Simulation summary

Calculations on Ca7MgIr16O48 in No. 2 with HSE yield a computed E_g of 1.34 eV.

Calculations on Ca2Au5Zn5 in No. 47 with r²SCAN yield a computed E_g of 0.00 eV.

With DD-RSH-CAM with spin-orbit coupling, we obtain for BiHgO3 in No. 146 a computed E_g of 1.93 eV.

With HSE, we obtain for Ba8PtO2 in No. 12 a computed E_g of 0.00 eV.